First-principles data

compound  space group  theory  result
MoVScO₇  Pnma, No. 62  r²SCAN+rVV10  energy of formation -2.69 eV/atom
K₃NaSeSCO₃  P3, No. 143  r2SCAN  net moment 0.00 μB/atom
Ga₂Cr₂C  P6₃/mmc, No. 194  r2SCAN  bulk modulus 138 GPa
MnSHBr  Pmn2₁, No. 31  r²SCAN+rVV10  largest atomic moment 4.36 μB; magnetisation 0.00 T; lead of parallel spins over the best other order -74 meV per magnetic atom
ZnLu₂O₄  Fddd, No. 70  r2SCAN  net moment 0.00 μB/atom
VO₂(M1)  P2₁/c, No. 14  r²SCAN+rVV10  net moment 0.33 μB/atom
In₂SiS₅  P1̄, No. 2  r²SCAN+rVV10  calculated band gap 1.25 eV
GaSc₂B₂  Pmmm, No. 47  r2SCAN  energy of formation -0.79 eV/atom